Computed values

We ran r2SCAN+rVV10 on a Nb atom (bonded to 5 Cl, and to 3 Ru of the surface) of intact adsorbed NbCl5 on clean (0001) surface of ruthenium (coverage 0.99 × 10¹⁴ cm⁻²) and found that its minimum Nb–Cl bond length is 2.37 Å, its max. Nb-Cl bond distance is 2.64 Å, its shortest Nb–Ru bond length to the surface is 2.47 Å, its d_max(Nb–Ru) to the surface is 2.95 Å and its perpendicular height above the outermost heavy atom of the adsorbate-free substrate is 2.2 Å.
We ran r2SCAN+rVV10 on a Nb atom (bonded to 5 Cl, and to O of the surface) of intact adsorbed NbCl5 on am-SiO2 with a surface OH concentration of 4.1 per nm² (coverage 0.69 × 10¹⁴ cm⁻²) (remark: one small patch, and a learned potential made the glass; the surface is metastable, as it has a lower form) and found that its minimum Nb–Cl bond length is 2.26 Å, its max. Nb-Cl bond distance is 2.42 Å, its Nb(adsorbate)-O(surface) bond distance is 2.28 Å and its perpendicular height above the outermost heavy atom of the adsorbate-free substrate is 2.2 Å.